- MgMoN2 (P6_3/mmc, hexagonal), Ru_{Mg}, substitution level 1/8: GGA-PBEsol substitution energy 4.91 eV
- TaMoCo5Al (Amm2, orthorhombic), Al_{Co}× (site 3 of 3), 32-atom supercell, elemental reference states: r2SCAN+rVV10 formation energy -0.05 eV